First-principles data

The initial uptake of bis(ethylcyclopentadienyl)ruthenium after the inhibitor hexamethyldisilazane (100 Pa; a layer with a one-molecule gap in each cell wherever it stays) on clean TiN(100) vs. amorphous Si3N4 (4.3 NH2/nm², 4.3 NH/nm²) (precursor at 10 Pa) was studied in transition-state theory on rev-vdW-DF2//r2SCAN+rVV10 (no better than guessing on published processes) (remark: this method missed its lab check on sticking probabilities; first steps on ideal surfaces, not a film's selectivity; one patch of a glass that a learned potential made; the limits are for a further step that takes 1 s or no time; the slab has a lower form; this approach missed its lab check on selectivity; uptake on Si3N4 is rough; uptake on TiN(100) is rough), where its log₁₀ of uptake rate on TiN(100) over Si3N4 (lower limit, 150 °C) equals 14.8, its log₁₀ of uptake rate on TiN(100) over Si3N4 (lower limit, 250 °C) equals 12.1, its log₁₀ of uptake rate on TiN(100) over Si3N4 (lower limit, 350 °C) equals 10.2, its upper limit of log10 of the uptake rate on TiN(100) over that on Si3N4 at 150 °C equals 18.7, its upper limit of log10 of the uptake rate on TiN(100) over that on Si3N4 at 250 °C equals 15.2 and its upper limit of log10 of the uptake rate on TiN(100) over that on Si3N4 at 350 °C equals 12.9.